DFT results

formula, system, functional, remark, result
monoanion [ZrCl3(OH)2(H2O)]⁻ in water solution, "singlet state, octahedral geometry", B3LYP-D4/C-PCM with no outer waters, -, O-H bond length of the most positive H 0.971 Å; zero-point energy 133.4 kJ/mol; coordination number of Zr 6
aqueous [Si(C2O4)2(OH)2]²⁻, "octahedral, singlet, ligand bound by 4 carboxyl O; ligand, in any protonation state: oxalate", B3LYP-D4/C-PCM with no outer waters, -, O-H bond length of the most positive H 0.966 Å; zero-point energy 221.6 kJ/mol; coordination number of Si 6
[Hf(OH)(H2O)7]³⁺ complex in water, "dodecahedral geometry, singlet state", B3LYP-D4/C-PCM with no outer waters, -, O-H bond length of the most positive H 0.973 Å; zero-point energy 492.5 kJ/mol; coordination number of Hf 8
aqueous [B(HO2)(OH)3]⁻, "tetrahedral, singlet, ligand bound by 1 O, protonated at O; ligand, in any protonation state: peroxide", B3LYP-D4/C-PCM with no outer waters, -, O-H bond length of the most positive H 0.975 Å; zero-point energy 164.7 kJ/mol; coordination number of B 4
[Al(C4H4O6)(H2O)4]⁺ cation in water, "octahedral, singlet, ligand bound by 1 alcohol O and 1 carboxyl O, protonated at alcohol O and carboxyl O; ligand, in any protonation state: L-tartrate", B3LYP-D4/C-PCM with no outer waters, -, O-H bond length of the most positive H 0.972 Å; zero-point energy 511.0 kJ/mol; coordination number of Al 6
[Mg(C5H7O2)(H2O)4]⁺ cation in water, "octahedral, singlet, ligand bound by 2 carbonyl O; ligand, in any protonation state: acetylacetonate", B3LYP-D4/C-PCM with no outer waters, -, O-H bond length of the most positive H 0.970 Å; zero-point energy 546.9 kJ/mol; coordination number of Mg 6
[Ga(C2H3N3)(OH)(H2O)4]2+ cation in aqueous media, "octahedral, singlet, ligand bound by 1 ring N, protonated at ring N; ligand, in any protonation state: 1,2,4-triazole", B3LYP-D4/C-PCM with no outer waters, -, O-H bond length of the most positive H 0.973 Å; zero-point energy 463.5 kJ/mol; coordination number of Ga 6
CoF5(H2O)²⁻ ion in water solution, "singlet state, octahedral geometry", B3LYP-D4/C-PCM with no outer waters, a species may have a lower form, O-H bond length of the most positive H 0.974 Å; zero-point energy 92.7 kJ/mol; coordination number of Co 6
[Co(NH3)3(OH)]⁺ cation in water, "tetrahedral, quartet", B3LYP-D4/C-PCM with no outer waters, -, O-H bond length of the most positive H 0.968 Å; zero-point energy 331.4 kJ/mol; coordination number of Co 4
aqueous [SnF3(H2O)3]⁺, "octahedral, singlet", B3LYP-D4/C-PCM with no outer waters, -, O-H bond length of the most positive H 0.977 Å; zero-point energy 212.7 kJ/mol; coordination number of Sn 6
[Hf(NCS)(OH)3(H2O)2] dissolved in water, "distorted octahedral, singlet, ligand bound by 1 N; ligand, in any protonation state: thiocyanate", B3LYP-D4/C-PCM with no outer waters, -, O-H bond length of the most positive H 0.971 Å; zero-point energy 244.7 kJ/mol; coordination number of Hf 6
MoO3(C3H2O4)(H2O)²⁻ ion in water solution, "distorted octahedral, singlet, ligand bound by 2 carboxyl O; ligand, in any protonation state: malonate", B3LYP-D4/C-PCM with no outer waters, -, O-H bond length of the most positive H 0.971 Å; zero-point energy 230.3 kJ/mol; coordination number of Mo 6
monoanion [Ru(C6H4O2)2(H2O)2]⁻ in water solution, "octahedral, doublet, ligand bound by 4 phenolic O; ligand, in any protonation state: catecholate", B3LYP-D4/C-PCM with no outer waters, -, O-H bond length of the most positive H 0.972 Å; zero-point energy 587.7 kJ/mol; coordination number of Ru 6
[Pd(H2O)4]2+ cation in aqueous media, S = 0 state in square-planar geometry, B3LYP-D4/C-PCM with no outer waters, -, O-H bond length of the most positive H 0.976 Å; zero-point energy 270.7 kJ/mol; harmonic wavenumber of the symmetric stretch of the bonds to Pd 446 cm-1; coordination number of Pd 4
monoanion [As(C2H4NO2)(OH)5]⁻ in water solution, "octahedral, singlet, ligand bound by 1 amine N; ligand, in any protonation state: glycinate", B3LYP-D4/C-PCM with no outer waters, -, O-H bond length of the most positive H 0.970 Å; zero-point energy 369.6 kJ/mol; coordination number of As 6
monoanion [BF2(OH)2]⁻ in water solution, "tetrahedrally coordinated, S = 0 state", B3LYP-D4/C-PCM with no outer waters, -, O-H bond length of the most positive H 0.967 Å; zero-point energy 96.1 kJ/mol; coordination number of B 4